DFT results

Task: estimate the r2SCAN+rVV10 result for the reaction La-O + H2 → La-H + H-O of one molecule with one La-O bond in amorphous LaAlO3 (at one 2.4 Å bond picked for a low transition state, with the attacked La bonded to 7 O, and the leaving O to 1 Al and 2 La at angles of 102° and 125° to the bond, with the molecule beside it, before it reacts) (remark: a learned potential made the glass).
Answer: La–O distance (attacked atom to leaving atom) 2.48 Å, La–H attack distance (target atom to the attacking atom of the molecule) 2.76 Å, distance between the attacking H of the molecule and the transferred H 0.77 Å and distance of the transferred hydrogen atom from the leaving oxygen atom 1.84 Å

Q: What does r2SCAN+rVV10 give for the reaction La-O + H2S → La-SH + H-O of one molecule with one La-O bond in a-La2Si2O7 (at one 2.64 Å bond picked for a low transition state and for a low product, with the attacked La bonded to 9 O, and the leaving O to 3 La at angles of 95° and 138° to the bond, in the product) (remark: a learned potential made the glass; other bonds change too; the attacked bond doesn't fully break)?
A: The La–O distance (attacked atom to leaving atom) is 3.02 Å, the La···S separation of the attacked centre and the guest molecule's S is 3.35 Å, the distance between the S of the molecule and the transferred H is 2.88 Å and the distance of the transferred hydrogen atom from the leaving oxygen atom is 0.97 Å.